Computed values

Within r²SCAN+rVV10, HfO₂ in the tetragonal P42/nmc structure with Gd replacing 6.25% of the cations, charge-balanced by vacancies on 1.56% of the O sites (lattice-matched to the polar phase's (001) plane under -2% biaxial strain, own minimum-energy orientation, cation disorder from a single Hf₃₀Gd₂O₆₃ SQS) is found to have a volume per cation site of 32.54 Å³ and a mean in-plane stress (positive if tensile) of -7.5 GPa.
Within ωB97M-V//ωB97X-D3(BJ), gaseous Ti(SH)2 (name: bis(sulfanyl)titanium) (remark: a ground state's spin is unsure) is found to have a Ti 3d share of the extra electron's orbital in the relaxed anion of 48 %, a Ti 4s share of the extra electron's orbital in the relaxed anion of 42 % and a root-mean-square radius of the extra electron's orbital in the relaxed anion of 2.0 Å.
Within r²SCAN+rVV10, the reaction MoO2Cl2 → MoOCl2* + O* on clean NiAl (110) facet (simulation cell cross-section 0.92 nm²) (remark: other bonds change too) is found to have a Mo-O distance at the transition state (a bond that the reaction breaks) of 2.76 Å and a lower bound on the transition state's imaginary frequency of 67 cm-1.
N on O's site in amorphous In-Ga-Zn oxide (In:Ga:Zn = 3:1:2) (at an O site originally bonded to In at 2.03 Å, In at 2.05 Å, In at 2.08 Å, Fermi level at the conduction band minimum, against ½N2 and ½O2) was studied in HSE06 (remark: a learned potential made the glass; not checked against measurements, and a related check on crystals missed; a single hole may be bound too weakly; one site in one model), where its formation energy (charge 0) equals 4.68 eV.
Pca2₁ Hf₀.₅Zr₀.₅O₂ with 3.12% Ba on cation sites, compensated by vacancies on 1.56% of O sites (fully relaxed, one Zr₁₆Hf₁₅BaO₆₃ SQS, lowest unconstrained polarization switching pathway found for 32 f.u.) was studied in r²SCAN+rVV10 (remark: not checked against measurements), where its switching barrier equals 51.9 meV per formula unit.
Within scalar-relativistic r²SCAN, the isolated neutral Ar–As diatomic system (lowest state found, E(AB) − E(A) − E(B)) (remark: not checked against measurements) is found to have an interaction energy (1.1 Å apart) of 73.02 eV, an interaction energy (1.2 Å apart) of 48.70 eV, an interaction energy (1.3 Å apart) of 32.48 eV, an interaction energy (1.4 Å apart) of 21.79 eV, an interaction energy (1.5 Å apart) of 14.78 eV and an interaction energy (1.6 Å apart) of 10.18 eV.
A Fe-on-C substitution (FeC) in 4H-SiC [#186] (4H, C(k) site, q = +2, 2 unpaired electrons, off-center Fe) was studied in r2SCAN, where its displacement of Fe from the lattice site equals 1.00 Å.
Si–C scission (cluster: SiF₃-CH₃, model for: low-k SiCOH, etchant: aq. F⁻) (1 further explicit water, etchant at 1 mol/L, associative path) was studied in PBE0-D3(BJ)/SMD//B3LYP-D4 (remark: this method missed its lab check; with so few waters the separated reactants lie too high, so the etchant seems too reactive), where its Gibbs energy of the reactant complex relative to the separated reactants (25 °C) equals 31.0 kJ/mol, its Gibbs energy of the first intermediate relative to the separated reactants (adduct, 25 °C) equals -39.9 kJ/mol, its Gibbs energy of the second intermediate relative to the separated reactants (adduct, 25 °C) equals 0.6 kJ/mol, its Gibbs energy of the third transition state relative to the separated reactants (Si-C breaks and H transfer, 25 °C) equals 86.2 kJ/mol and its Gibbs energy of the product complex relative to the separated reactants (25 °C) equals -132.1 kJ/mol.
aniline adsorbed on bare rutile TiO2(110) (coverage 0.87 per nm², intact) was studied in RPBE-D3//r²SCAN+rVV10 (remark: depends on the slab's thickness), where its adsorption energy (negative if bound) equals -1.62 eV.
Within r²SCAN + defect scattering theory, a P interstitial defect (Pᵢ) in CoSi [#198] (remark: not checked against measurements; only the initial slope, as a whole at.% may add far less; may not be converged with the cell's size; a host atom left its site as it relaxed) is found to have a residual resistivity in the dilute limit of 2350 μΩ cm per at.%.
Within rev-vdW-DF2//r²SCAN+rVV10, the reaction RuCp2 → C10H9Ru* + H* (by C-H scission, on the surface's metal atoms; RuCp2 = bis(cyclopentadienyl)ruthenium) at a full inhibitor layer of ethanol (bound by EtOH → C2H5O* + ½ H2; 6.7 per nm²) on clean TiN (100) facet (simulation cell cross-section 1.78 nm²) (remark: not checked against measurements; from a constrained structure, not a true saddle) is found to have a transition-state energy (relative to the separated reactants) of 2.96 eV, an activation barrier (from the adsorbed state) of 3.37 eV and a shift of the transition-state energy by the inhibitor (inhibited less uninhibited surface, each at its best site) of 2.13 eV.
Within r²SCAN+rVV10, a full inhibitor layer of acetic acid (bound by AcOH + OH* → C2H3O2* + H2O) on a-Ta₂O₅ with an OH site density of 4.7 sites/nm² (supercell area 1.27 nm², surface density 3.9 molecules per nm²) (remark: one patch of a glass that a learned potential made; some protons have moved; the slab has a lower form) is found to have a mean length of the O-Ta bonds to the surface of 2.11 Å, a mean length of the C-Ta bonds to the surface of 2.54 Å, a mean Bader charge of a molecule's largest adsorbed fragment of -0.51 e and a change in the cell's dipole moment from the uninhibited surface (positive if its positive end points outward) of 0.08 e Å.
An In atom (bonded to 7 O at 2.13 to 2.63 Å) in amorphous 10:1:1 indium-gallium-zinc oxide (defect-free, melt-quenched sample 4) was studied in LAK on r²SCAN geometries (remark: such values missed their lab check, which had only other elements; a learned potential made the glass), where its quadrupole coupling C_Q of ¹¹⁵In equals 170 MHz.
Within r²SCAN on PBEsol geometries, antisite mixing between the sublattices of TiSi₂ [#70] (degree of long-range order η = 0.74, 1 for perfect order, 0 for a random alloy) is found to have a density of states at the Fermi level of 0.42 states/(eV atom) and an energy above the perfect crystal of 0.209 eV/atom.
The reaction SiH2Cl2(g) → SiH2Cl* + Cl* (dissociative adsorption) at the two atoms of one dimer (bare Si and bare Si) on otherwise H-terminated Si₀.₅Ge₀.₅(001)-(2×1), coherently strained to Si (−2.0% strain) (periodic surface cell, 2.36 nm²) was studied in transition-state theory on RPBE//r²SCAN+rVV10 (remark: r2SCAN+rVV10 missed its lab check on barriers; one random arrangement of the alloy), where its log10 of the rate of crossing the barrier in s⁻¹ (from the gas at 1 Torr, per free site, 400 °C) equals -1.4, its log10 of the rate of crossing the barrier in s⁻¹ (from the gas at 1 Torr, per free site, 600 °C) equals -0.7, its log10 of the rate of crossing the barrier in s⁻¹ (from the gas at 1 Torr, per free site, 800 °C) equals -0.3 and its log10 of the rate of crossing the barrier in s⁻¹ (from the gas at 1 Torr, per free site, 1000 °C) equals 0.1.
Within transition-state theory on r²SCAN+rVV10, the reaction N-H* + Hf(NEtMe)4 → N-Hf(NEtMe)3* + HNEtMe (Hf(NEtMe)4 = tetrakis(ethylmethylamido)hafnium) at a full inhibitor layer of butanal (bound by butanal → C4H8O*; 0.9 per nm²) on amorphous Si₃N₄ with 4.3 NH₂ and 4.3 NH per 100 Å² of surface (lateral cell area 1.16 nm², under 10 Pa of gas) (remark: not checked against measurements; its edge-sharing tetrahedra may be unusually reactive; one patch of a glass that a learned potential made; the slab has a lower form; with estimated vibrations) is found to have a log10 of the reverse rate constant in s⁻¹ (250 °C) of 7.7 and a log10 of the reaction probability per collision (250 °C) of -3.0.
I_Si in δ-Ni₂Si(100) (Ni termination, depth 0.6 Å) (axis convention b < a < c, I relaxes away from the substitutional site) was studied in RPBE on rescaled rev-vdW-DF2 geometries (remark: the same calculation in rev-vdW-DF2 missed its lab check on pure metals; reference state: a host atom moved far off its site), where its segregation energy (from the like site 3.5 Å deep, negative if this site is favored) equals -3.82 eV.
HCO* → CH* + O* on the Mo/N-terminated β-Mo₂N(001) surface was studied in harmonic transition-state theory on optB88-vdW//rev-vdW-DF2 (remark: the same calculation in rev-vdW-DF2 missed its lab check on barriers), where its log10 of the forward rate constant in s⁻¹ (200 °C) equals 0.8, its log10 of the forward rate constant in s⁻¹ (300 °C) equals 3.0, its log10 of the forward rate constant in s⁻¹ (400 °C) equals 4.6 and its log10 of the backward rate constant in s⁻¹ (300 °C, per site at unit coverages) equals -6.2.
Within transition-state theory on optB88-vdW//r²SCAN+rVV10, tricarbonyl(1,3-cyclohexadiene)ruthenium adsorbed on bare Pt(111) (1.07 nm² cell) (remark: not checked against measurements; its electronic state is in doubt; the adsorbed molecule has a nearly broken bond) is found to have a Arrhenius activation energy of molecular desorption (250 °C) of 2.44 eV, a log10 of the rate constant of molecular desorption in s⁻¹ (150 °C) of -9.0, a log10 of the rate constant of molecular desorption in s⁻¹ (250 °C) of -3.4, a log10 of the rate constant of molecular desorption in s⁻¹ (350 °C) of 0.3 and a log10 of the rate constant of molecular desorption in s⁻¹ (450 °C) of 3.0.
monoclinic (P21/c) Hf0.5Zr0.5O2 (clamped to the polar phase's (101) plane at -3% biaxial strain, in its own lowest orientation, one quasi-random Hf16Zr16O64 cell) was studied in r²SCAN+rVV10 (remark: the monoclinic phase is strongly distorted), where its mean Born effective charge of Hf equals 5.26 e, its mean Born effective charge of Zr equals 5.33 e and its mean Born effective charge of O equals -2.65 e.
the elementary step CH₃OH* + * → CH₃* + OH* on Si-terminated Mo₃Si(110) was studied in harmonic transition-state theory on optB88-vdW//rev-vdW-DF2 (remark: the same calculation in rev-vdW-DF2 missed its lab check on barriers), where its log10 of the forward rate constant in s⁻¹ (200 °C) equals -0.4, its log10 of the forward rate constant in s⁻¹ (300 °C) equals 2.0, its log10 of the forward rate constant in s⁻¹ (400 °C) equals 3.7, its log10 of the backward rate constant in s⁻¹ (300 °C, per site at unit coverages) equals -9.6 and its log10 of the reaction probability per collision from the gas (300 °C) equals -8.2.
the half-monolayer (2×1)-O structure on Mo(110), with O in threefold-coordinated hollows, after adsorbing Cl at an areal density of 14.3 × 10¹⁴ cm⁻² (1.12 nm^2 surface supercell) was studied in r²SCAN+rVV10 (remark: a rebuilt layer, which a real surface needn't reach; from a provisional projection), where its mean Cl-Mo ICOHP (added Cl bonded to 1 Mo) equals -4.63 eV and its mean Cl-Mo bond order ICOBI (added Cl bonded to 1 Mo) equals 0.87.
the gas-phase dissociation ZnEtF → ZnF + C2H5 was studied in B2GP-PLYP-D3(BJ)//ωB97X-D3(BJ) (remark: not checked against measurements), where its bond dissociation energy at 0 K equals 2.94 eV.
atomic Al adsorbed on Al-terminated RuAl(100) precovered with 20.5 O per nm² (cell cross-section 1.07 nm^2) was studied in RPBE//rev-vdW-DF2 (remark: the same calculation in rev-vdW-DF2 missed its lab check on clean surfaces; the surface itself rearranges; an adsorbed state may be short-lived; the layer has a lower arrangement that the search missed; may include a further rebuilding of the surface), where its formation energy (against Al(s)) equals -2.40 eV and its change in adsorption energy from the clean surface (positive if weaker) equals -3.13 eV.